Compound, Space group, Theory, Result
Ca₂C₂I, #2, DFT-r2SCAN, density of states at the Fermi level 0.24 per eV per atom
Sm3Os, Pnma, DFT-r2SCAN, elastic stiffness C11 98.2 GPa; elastic stiffness C12 47.8 GPa; elastic stiffness C13 49.5 GPa; elastic stiffness C22 82.3 GPa; elastic stiffness C23 39.5 GPa; elastic stiffness C33 82.2 GPa
Co2TaAl, P4/mmm, DFT-r2SCAN, number of electrons in occupied 3d states per Co atom 7.8; occupied Co 3d band center relative to the Fermi level -2.39 eV; number of electrons in occupied 5d states per Ta atom 4.1; occupied Ta 5d band center relative to the Fermi level -3.07 eV; number of electrons in occupied 3p states per Al atom 2.5; occupied Al 3p band center relative to the Fermi level -3.91 eV
ThSrNa₂O₄, #10, r2SCAN + spin-orbit coupling, magnitude of the valence-band spin splitting 0.00 meV; valence-band spin-splitting coefficient α 0.00 eV Å; conduction-band spin splitting Δc 0.00 meV; k-linear conduction-band spin-splitting coefficient 0.00 eV Å
SrCaLa2Se4, P2/m, r2SCAN+rVV10, absolute value of the nuclear quadrupole coupling constant of calcium 0.106 MHz; highest Ca NQR frequency 0.023 MHz
SrB₂S₄, #9, DFT-HSE06, calculated direct gap Eg^dir 3.87 eV; calculated Eg (with SOC) 3.66 eV
CdH₂I₅, #1, r2SCAN+rVV10, formation energy from the elements -0.15 eV/atom
Cu2TiS3, C2/m, DFT-r2SCAN, average Bader volume per Cu atom 12.5 Å³; average Bader volume per Ti atom 9.2 Å³; average Bader volume per S atom 22.9 Å³